Au2CuAgS8 (gold copper silver sulfide) in P2 was studied in TASK, where its electron band mass equals 0.34 m_0.